Calculated properties

According to HSE06 ΔSCF on r2SCAN geometries, interstitial Ag in GaN (charge +1, atom: N with 3 Ga at 1.87 to 1.95 Å and 1 Ag at 2.06 Å, 2.1 Å from the defect) (remark: such values missed their lab check) has a ΔEB(N 1s) relative to the perfect crystal of -0.50 eV.

According to r2SCAN ΔSCF, the N–Si complex (N_O–Si_La) in hexagonal La2O3 (charge -2, on the O site with 6 La at 2.73 Å, atom: N with 1 Si at 1.81 Å and 5 La at 2.55 to 2.90 Å, part of the defect) (remark: such values missed their lab check) has a N 1s core-level binding energy shift relative to substitutional N on the O site in charge state -1 of 0.37 eV, a N 1s initial-state CLS vs. N_O (q = -1) of 0.24 eV and a N 1s XPS shift due to final-state effects (referenced to nitrogen substituting for oxygen in the -1 charge state) of 0.13 eV.

At the PBEsol ΔSCF on r2SCAN+rVV10 geometries level, an N atom (in BClH3N2; bonded to H, B and N) of the adsorbed product of the step N-BCl2* + N2H4 → N-BCl(NHNH2)* + HCl (earlier: BCl3 binds at N-H and loses Cl as HCl) on β-Si3N4(0001) surface with 6.0 NH2 and 6.0 NH groups per nm² (adsorbate coverage of 0.67 per nm²) (remark: not checked against measurements; the product may have lower forms) shows a N 1s binding energy shift relative to N bonded to 2 H and N in gas-phase N2H4 of -2.52 eV.

At the r2SCAN ΔSCF level, Al on B's site next to N on B's site in h-BN (P63/mmc) (at the measured lattice, charge 0, atom: N with 3 N at 1.42 to 1.50 Å, part of the defect) (remark: such values missed their lab check) shows a ΔEB(N 1s) relative to the perfect crystal of 3.30 eV, an initial-state N 1s binding-energy shift with respect to the pristine crystal of 3.57 eV and a ΔEB(N 1s) due to final-state effects (vs. the pristine host) of -0.27 eV.

According to HSE06 ΔSCF on r2SCAN+rVV10 geometries, an N atom (bonded to 2 C and Si; one of 2 alike) of intact adsorbed SiH(NMe2)3 on pristine GaAs(110) (adsorbate coverage of 0.74 per nm²) (remark: not checked against measurements) has a ΔEB(N 1s) relative to gas-phase 3DMAS (N bound to 2 C and Si) of 0.21 eV.

At the HSE06 ΔSCF on r2SCAN+rVV10 geometries level, an N atom (in C2H8N, which has no bond to the surface; bonded to 2 H and 2 C; donating 2 H bonds to S) of reacted HNMe2 (turned into C2H8N (with H from the slab, with no bond to the surface)) on zinc-blende ZnS(110), with one H2S for each top Zn, a third of them split into SH and H (coverage 0.82 per nm²) (remark: not checked against measurements; the surface is metastable, as it has a lower form; other products may be lower) shows a ΔEB(N 1s) vs. gas-phase HNMe2 N bonded to H and 2 C of 1.96 eV.

At the r2SCAN ΔSCF on HSE06 geometries level, an N atom (bonded to 1 Ge at 1.81 Å and 3 Ga at 1.98 to 2.13 Å; bonded to the added Ge; 1.5 Å into the GaN from the interface at the Ga face (0001) of GaN) at a Ga dangling bond (backed by three N) with Ge in place of the Ga (charge +2; 1.3 Å into the GaN from the interface at the Ga face (0001) of GaN) in a stack of Al2SiO5 on GaN(0001) (remark: atoms' shifts narrowly missed their lab check; one small model of the interface) shows an EB(N 1s) − ⟨EB⟩(N 1s inside defect-free GaN) of 1.98 eV.

According to PBEsol ΔSCF on r2SCAN geometries, N on P's site next to interstitial H in zinc-blende InP (F-43m) (charge +1, atom: N with 1 H at 1.03 Å and 3 In at 2.25 Å, part of the defect) (remark: such values missed their lab check; one k-point can split like atoms by about 0.3 eV) has a N 1s core-level binding energy shift relative to substitutional N on the P site in charge state 0 of 0.78 eV.